Calculated properties

interstitial O near the interface of Al2O3 on Al0.25Ga0.75N(0001), 3.8 Å into the amorphous Al2O3 from interface 1, the Ga face, (0001), of Al0.25Ga0.75N against Al2O3, bonded to 2 Al + 1 O at charge 0, bonded to 3 Al at charge -2 by HSE06 (remark: one site in one model; this method missed its lab check) => isotropic O-17 hyperfine coupling of the atom with the most spin (charge state -1) -59.7 MHz